Simulation summary

## c-boron nitride, boron-site zinc, charge +1, spin 1, about C3v symmetry, nucleus: B with 4 N at 1.56 to 1.57 Å, 2.78 Å from the atom with the most spin, mean of 6 alike
DD-PBE0 on HSE06 geometries results
isotropic ¹¹B hyperfine coupling a: -1.77 MHz
axial ¹¹B hyperfine coupling b (A∥ = a + 2b): 0.24 MHz
quadrupole coupling eQVzz/h of ¹¹B: -0.12 MHz
net spin on the atom (in its Voronoi cell): -0.002 electrons